Calculations on the (001) surface of CaY4Ag5 (space group P4/mmm) (ending in Ca over Ag) with r2SCAN meta-GGA yield a WF of 3.16 eV.
With r2SCAN meta-GGA, we obtain for a (100)-oriented surface of YNi₄As₂ (space group P4₂/mnm) (outermost layer Ni, subsurface Ni and As) a WF of 4.72 eV.
Calculations on a (100)-oriented surface of NiPtSi₂ (space group P2₁/m) (outermost layer Si, subsurface 2 Pt) with r2SCAN meta-GGA yield a WF of 5.01 eV.
Calculations on the (01-12) surface of Sc4RhPt2Zn (space group R-3m) (ending in 2 Sc over 2 Pt) with r2SCAN meta-GGA yield a WF of 2.73 eV.